{"formula": "tetragonal Ru4MoTi5", "sg": "P4/mmm", "case": "+3% shear strain between [001] and [110]", "xc": "PBEsol", "density of states within about 0.2 eV of the Fermi level [states/eV per atom]": 0.548, "energy relative to the unstrained cell [meV/atom]": 3.106, "shear stress [GPa]": 2.372}
{"formula": "AlScCl6", "case": "2D form, +0.75% biaxial strain in its plane", "xc": "r2SCAN", "electron effective mass [m_e]": 2.11}